{"compound": "orthorhombic titanium disilicide", "space_group": "Cmcm", "system": "vacancy-mediated migration of Pd, substituting for Si, with an Si vacancy partner, cell setting a < c < b", "method": "RPBE on r²SCAN geometries", "remark": "not checked against measurements; activation energies built on it missed their lab check", "migration barrier (within the (010) plane) [eV]": 1.07, "upper bound on the migration barrier (in all three dimensions) [eV]": 2.31, "top of the highest hop in which the guest moves (above the lowest guest-vacancy pair) [eV]": 1.07}
{"compound": "clean Pt(111)", "system": "O atom (bonded to Mo) of intact adsorbed MoO2Cl2, at a coverage of 0.94/nm²", "method": "RPBE ΔSCF on r²SCAN+rVV10 geometries", "remark": "its lab check passed, but had no case like this; partly dissociated, with a bond stretched by over 18%", "core-level O 1s binding energy (from the Fermi level, calibrated to one measured line) [eV]": 529.57}
{"compound": "bare TiN(100)", "system": "C atom (bonded to 3 H and O; one of 3 alike) of intact adsorbed Si(nPr)(OMe)3, coverage 0.56 per nm²", "method": "r²SCAN on r²SCAN+rVV10 geometries", "remark": "the hole is probably overscreened in this small cell", "Bader charge of C (with the core hole, counting its charge) [e]": -0.61, "adsorbate's gain of Bader electrons with the core hole (which overstates the charge transfer)": 0.54}
{"compound": "B3-type AlN with cation-site occupancies of 12.5% Ga and 12.5% Gd", "system": "0 GPa, Al36Ga6Gd6N48 quasirandom supercell, single configuration", "method": "r²SCAN+rVV10", "mean Bader charge of Al [e]": 2.48, "mean Bader charge of Gd [e]": 1.85, "mean Bader charge of Ga [e]": 1.60, "mean Bader charge of N [e]": -2.29}
{"compound": "the reaction Pt(CH2CHCH2)2* → Pt(CH2CHCH2)* + CH2CHCH2* on Si-terminated PtSi(011) (axes b < a < c) precovered with 15.8 Si per nm²", "system": "1.58 nm² cell", "method": "harmonic transition-state theory on rev-vdW-DF2", "remark": "this method missed its lab check on clean surfaces' barriers; the surface itself rearranges; the barrier may be far too high, as the path may not begin at the reactant's lowest pose; the search may have missed a lower arrangement of the layer; may be too fast, as any rise to the separated fragments isn't counted", "log10 of the forward rate constant in s⁻¹ (200 °C)": 5.0, "log10 of the forward rate constant in s⁻¹ (300 °C)": 6.3, "log10 of the forward rate constant in s⁻¹ (400 °C)": 7.1}
{"compound": "bimolecular gas-phase exchange YCl3 + Al(C2H5)3 → Y(C2H5)Cl2 + Al(C2H5)2Cl", "method": "collision-limit rate theory on PBE0-D3(BJ)//ωB97X-D3(BJ)", "remark": "not checked against measurements; no saddle was found, and the real rate may be far lower; the pair may be trapped as a complex", "log10 of an upper bound on the rate constant in cm³ molecule⁻¹ s⁻¹ (100 °C, high-pressure limit)": -15.5, "log10 of an upper bound on the rate constant in cm³ molecule⁻¹ s⁻¹ (200 °C, high-pressure limit)": -14.0, "log10 of an upper bound on the rate constant in cm³ molecule⁻¹ s⁻¹ (300 °C, high-pressure limit)": -13.0, "log10 of an upper bound on the rate constant in cm³ molecule⁻¹ s⁻¹ (400 °C, high-pressure limit)": -12.3}
{"compound": "amorphous gallium zinc oxide with an atomic Ga:Zn ratio of 5:1", "system": "Ga atom (neighbours O at 1.79, 1.81, 1.84 and 1.88 Å; nearest metal Ga at 2.71 Å), defect-free, melt-quenched sample 8", "method": "r2SCAN meta-GGA", "remark": "not checked against measurements; a learned potential made the glass", "initial-state Ga 1s binding-energy shift (relative to its element's mean in the defect-free film) [eV]": -0.34}
{"compound": "GaN(0001), with three F for every four top Ga atoms", "system": "reaction Ga(NMe2)2* + F* + HNMe2(g) → Ga(NMe2)3* + HF(g) at a top Ga atom (originally bonded to 3 N and 3 F), 1.40 nm² cell", "method": "HSE06-D3(BJ)//r²SCAN+rVV10", "remark": "not checked against measurements; a state may be metastable; includes a rearrangement of the surface; the polar slab has an unscreened field", "reaction energy of the ligand's uptake [eV]": 1.56}
{"compound": "F-covered Ag(100) at a coverage of 9.0 F atoms/nm², starting from the clean surface", "system": "removal of one surface atom as Ag(g), cell area 1.33 nm²", "method": "RPBE//r²SCAN+rVV10", "remark": "not checked against measurements; an upper bound", "removal energy (at the easiest site found, with any ligands taken from the surface) [eV]": 2.17}
{"compound": "clean h-La2O3(0001) surface", "system": "ordered monolayer of the thiol C8H18S (R-SH → RS* + H*, R = octyl, H* on a surface anion), 2-molecule cell, 2.99 molecules/nm²", "method": "rev-vdW-DF2", "remark": "this kind of calculation missed its lab check; such tilts were far too large; includes a rearrangement of the surface", "mean tilt of the tails from the surface normal [degrees]": 59}
{"compound": "perfect crystal of L12 Al3Sc", "system": "T = 0 K, pulled ⊥ (111), fixed transverse lattice, no shear, minimal cell (no slip possible), σ > 0 in tension", "method": "RPBE", "normal stress (at 0% strain) [GPa]": 0.0, "normal stress (at 3% strain) [GPa]": 4.4, "normal stress (at 6% strain) [GPa]": 7.8, "normal stress (at 9% strain) [GPa]": 10.1, "normal stress (at 12% strain) [GPa]": 11.6, "normal stress (at 15% strain) [GPa]": 12.8}
{"compound": "hexagonal titanium silicon carbide", "space_group": "P63/mmc", "system": "vacancy-mediated migration of Li, substitutional on the Si site, paired with V_Si", "method": "r2SCAN meta-GGA", "remark": "not checked against measurements; activation energies built on it missed their lab check", "migration barrier (within the (001) plane) [eV]": 0.92, "top of the highest hop in which the guest moves (above the lowest guest-vacancy pair) [eV]": 0.92}
{"compound": "amorphous As2Se3", "system": "one Ar atom, at one cell's lowest site, centred 2.83 Å from the nearest atom of the undisturbed glass, closest contact Ar to Se 3.26 Å", "method": "r²SCAN on r²SCAN+rVV10 geometries", "remark": "not checked against measurements; a learned potential made the glass", "solution energy (from the free gas, negative if bound) [eV]": 0.21}
{"compound": "amorphous indium zinc oxide with an atomic In:Zn ratio of 1:2", "system": "Zn atom (bonded to 4 O at 1.97 to 2.11 Å), defect-free, melt-quenched sample 5", "method": "LAK on r²SCAN geometries", "remark": "such values missed their lab check; a learned potential made the glass", "quadrupole coupling C_Q of ⁶⁷Zn [MHz]": 16.5}
{"compound": "individual Cr atom on an uncovered TiC(100) substrate", "method": "r²SCAN+rVV10", "distance to the nearest C atom (at the easiest hop's saddle) [Å]": 2.14, "height above the clean surface's outermost atom (at the easiest hop's saddle) [Å]": 1.85, "Bader charge (at the easiest hop's saddle) [e]": 0.67, "magnitude of its Hirshfeld spin moment (at the easiest hop's saddle) [μB]": 4.30}
{"compound": "Li-doped ZnSe (F-43m, 3.4×10²⁰ cm⁻³, 1.56% of Zn sites substituted)", "system": "non-SOC calculation, ordered array of neutral impurities, host at its undoped r2SCAN lattice constants", "method": "LAK on r²SCAN geometries", "remark": "the same calculation in HSE06 missed its lab check", "calculated change in the band gap (undoped host with as many holes in jellium) [eV]": 0.006, "rise of the absorption edge (undoped host with as many holes in jellium) [eV]": 0.185, "optical effective mass (undoped host with as many holes in jellium) [m_e]": 0.704, "unscreened plasma energy (undoped host with as many holes in jellium) [eV]": 0.820}